Calculated properties

Compound & Symmetry & Theory & Result \\
\hline
Ba$_2$MoO$_5$ & P1 & r²SCAN & V/N 19.4 Å³/atom \\
Sc$_2$ZrTiO & P4/mmm & r²SCAN & Sc 3d orbital occupancy per atom 1.8; occupied Sc 3d band center relative to the Fermi level -1.48 eV; Zr 4d orbital occupancy per atom 3.2; occupied Zr 4d band center relative to the Fermi level -1.20 eV; Ti 3d orbital occupancy per atom 2.8; occupied Ti 3d band center relative to the Fermi level -0.83 eV \\
Li2CdCl4 & Imma & r²SCAN & zz component of the Cd electric-field-gradient tensor in its principal axis system -4.06 ×10²¹ V/m²; cadmium electric field gradient (EFG) asymmetry parameter 0.12 \\
Ni$_5$CuZn$_2$ & Pbam & r²SCAN & saturation magnetic polarisation J$_s$ 0.28 T; spin polarization P at the Fermi energy -64 % \\
CsRbNa$_2$Cl$_4$ & P2/m & r2SCAN+rVV10 & effective mass of electrons 0.44 m0 \\
Sr3Th3PuN8 & R-3m & r²SCAN & V/N 18.6 Å³/atom \\
YScRuIr & F-43m & r²SCAN & V/N 18.0 Å³/atom \\
C$_4$H$_7$NO$_2$S & P2$_1$2$_1$2$_1$ & r2SCAN+rVV10 & effective mass of electrons 5.80 m0 \\
TbHoSi2O7 & C2 & r²SCAN & conduction-band effective mass at 19° from [10$\bar{1}$] 0.49 m0; conduction-band effective mass at 3° from [101] 0.54 m0; electron m* (∥ b) 0.57 m0 \\
ScInS2 & R3m & GW (G₀W₀@r2SCAN) & computed energy gap 1.27 eV \\
Sr$_8$AuGa$_2$ & C2/m & r²SCAN & second-order elastic constant C$_{46}$ 2.8 GPa \\
BaPd$_2$Si & Cmcm & r²SCAN & V/N 22.6 Å³/atom \\
Li2NpSbTe4 & P2/m & HSE & computed minimum direct band gap 1.18 eV \\
Ba$_2$AlGe$_3$ & Pmm2 & r²SCAN & Ba 5d PDOS at E$_F$ (states/eV/Ba atom) 0.51; Al 3p PDOS at E$_F$ (states/eV/Al atom) 0.31; Ge 4s PDOS at E$_F$ (states/eV/Ge atom) 0.10; Ge 4p PDOS at E$_F$ (states/eV/Ge atom) 0.29 \\
C$_{10}$H$_{12}$Cl$_2$CuN$_4$O$_2$ & P$\bar{1}$ & r2SCAN+rVV10 & energy above the convex hull 283 meV atom⁻¹; E$_{coh}$ 4.62 eV per atom; D$_{calc}$ 1.93 g/cm³ \\
Ba2HgF6 & Immm & r²SCAN & zz component of the Ba electric-field-gradient tensor in its principal axis system -2.45 ×10²¹ V/m²; barium electric field gradient (EFG) asymmetry parameter 0.67; size of the Ba NMR quadrupolar coupling C$_Q$ 14.0 MHz; maximum barium nuclear quadrupole resonance (NQR) frequency 7.49 MHz \\
Hf$_3$O$_3$N$_2$ & Cmc2$_1$ & r²SCAN & Hf 5d orbital occupancy per atom 1.8; barycentre of the filled part of the Hf 5d band referenced to the valence band edge E$_v$ -3.45 eV; O 2p orbital occupancy per atom 4.9; barycentre of the filled part of the O 2p band referenced to the valence band edge E$_v$ -3.96 eV; N 2p orbital occupancy per atom 4.2; barycentre of the filled part of the N 2p band referenced to the valence band edge E$_v$ -1.49 eV \\
Ta$_3$Mo$_2$Ir & Cmmm & r²SCAN & mean Ta Bader volume 14.3 Å^3; mean Mo Bader volume 17.2 Å^3; mean Ir Bader volume 21.2 Å^3 \\
C15H12Br2N2O3 & Cc & r2SCAN+rVV10 & n-type DOS effective mass 3.8 m0; electron effective density of states (Nc) at 300 K 1.8e+20 cm⁻³; splitting between the lowest and second-lowest conduction bands 0.00 eV; hole effective mass 13 m0; DOS effective mass m*$_{DOS}$ (holes) 6.7 m0; valence-band effective DOS at 300 K 4.4e+20 cm⁻³ \\
SrAl & R$\bar{3}$m & r2SCAN+rVV10 & Al 3p orbital occupancy per atom 2.8; occupied Al 3p band center relative to the Fermi level -1.94 eV \\
Sc$_6$RuSb$_2$ & P$\bar{6}$2m & r²SCAN & free-carrier plasma energy without interband screening 1.75 eV; lowest of the three principal unscreened plasma energies 1.59 eV; energy of the lowest-lying plasmon 14.84 eV; solar absorptance of an opaque sample 50 %; visible light transmittance of a 10 nm film 39 %; width of the photon-energy range with hyperbolic dispersion 0.00 eV \\
C3H7NO2 & Pna21 & r2SCAN+rVV10 & ΔE$_f$ -0.53 eV per atom \\
C4H6O4Zn & P21/c & r2SCAN+rVV10 & NN H–C separation 1.09 angstrom; NN C–O separation 1.27 angstrom; NN Zn–O separation 1.94 angstrom \\
Ba$_2$UPuS$_6$ & P2$_1$/c & r2SCAN+rVV10 & NN U–S separation 2.61 angstrom; NN Pu–S separation 2.73 angstrom; NN Ba–S separation 3.15 angstrom \\